Computed values

At the r2SCAN meta-GGA level, Ru3V/SiO2 (remark: a learned potential made the glass) shows an effective work function of 4.291 eV, an electrode work function (WF) after interface cleavage of 4.292 eV and an unrelaxed W_sep of 1.220 J m-2. At the r2SCAN+rVV10 with HSE06 band edges level, Pnma NdGaO3(001) covered by Pm-3m TmIn3(110) (remark: this method failed a lab check: a barrier's change between two metals on one substrate; 4f levels left out) shows an electron Schottky barrier of 1.70 eV and a hole Schottky barrier of 3.98 eV. According to HSE06 with r2SCAN's spin-orbit shift, PtSSe on Mo0.25W0.75Se2 has a calculated band gap Eg of Mo0.25W0.75Se2 of 1.741 eV and a calculated band gap Eg of PtSSe of 2.111 eV. At the r2SCAN+rVV10 level, R-3m NaTmS2(10-14) with a Pnma ZrPtGe(100) overlayer shows a minimum interfacial distance of 2.53 Å and an interface dipole potential step ΔV of 0.90 eV.